Crystal  Case  Theory  Quadrupole coupling eQVzz/h of ²⁵Mg [MHz]  Net spin on the atom (in its Voronoi cell) [electrons]
rock-salt magnesium oxide  defect pair of a nitrogen-for-oxygen substitution and a lithium-for-magnesium substitution (NO–LiMg), charge +3, spin 1/2, about Cs symmetry, nucleus: Mg with 6 O at 2.03 to 2.42 Å, 3.23 Å from the atom with the most spin, mean of 2 alike  DD-PBE0 on HSE06 geometries  8.14  0.001